Calculated properties

r²SCAN gives ε-tantalum(III) nitride (space group P-62m, hexagonal) (under 4 GPa) (remark: without LO-TO splitting) a top zone-centre optical mode of 711 1/cm.

HSE06 gives ZnV2Ga4 (space group I4/mmm, tetragonal) (at the lattice parameters of MgV2Ga4) a DOS within ~0.2 eV of EF of 0.346 states/eV per atom.

HSE06 predicts that orthorhombic nickel monogermanide (uniaxially strained by +1% along [001]) (remark: without LO-TO splitting) has a top zone-centre optical mode of 275 1/cm.

MS-B86bl predicts that ZrPtO4 (space group I41md, tetragonal) has an effective mass of electrons of 1.19 m₀.